DFT results

- surface reaction N$_{2}$H$_{4}$(ads) → 2 NH$_{2}$(ads) on Ru(0001) with 2.5 preadsorbed acetylacetonate ligands per nm², 1.59 nm² cell, acac: acetylacetonate: harmonic transition-state theory on optB88-vdW//rev-vdW-DF2 (remark: the same calculation in rev-vdW-DF2 missed its lab check on clean surfaces' barriers; any barrier to entering the layer is left out) log10 of the reactive sticking coefficient at 300 °C, neglecting site blocking by the layer 0.0
- reaction BiO(g) → Bi(g) + O(g): ωB97M-V//ωB97X-D3(BJ) (remark: not checked against measurements) bond dissociation energy (BDE) at 0 K 3.52 eV